Computed values

monoclinic AlNi4Fe (space group C2/m) | EAM (force field) | shear modulus (Hill average): 48.81 GPa | Young's modulus (Hill average): 127.8 GPa | Poisson's ratio (Hill average): 0.309 | longitudinal speed of sound in a polycrystal: 4.848 km/s | transverse speed of sound in a polycrystal: 2.550 km/s | elastic Debye temperature: 373.9 K
Cs2AgAuF6 (space group I4/mmm) | SevenNet-l3i5+D3(BJ) (machine-learned potential) | shear modulus (Hill average): 9.04 GPa | Young's modulus (Hill average): 23.50 GPa | elastic constant C11: 34.95 GPa | elastic constant C12: 18.43 GPa | elastic constant C13: 12.56 GPa | elastic constant C33: 24.47 GPa